Calculated properties

Q: What does r²SCAN give for EuLaO₂Se (I4mm, tetragonal)?
A: The largest atomic magnetic moment is 6.08 μ_B, the saturation magnetic polarisation Js is 0.70 T, the spin polarization ratio at the Fermi energy (absolute value) is 97 % and the ferromagnetic stabilization energy relative to the lowest competing magnetic order is 4 meV per magnetic atom.

Task: estimate the r2SCAN+rVV10 result for CrS (I4/m, tetragonal).
Answer: mass density 4.09 g/cm^3, energy above the lowest-energy combination of other phases 38 meV atom⁻¹ and E_coh per atom 4.28 eV per atom
When CrS (phase not stated) is measured, the density is 4.09 g/cm³ and the cohesive energy is 824 kJ/mol (heats of formation).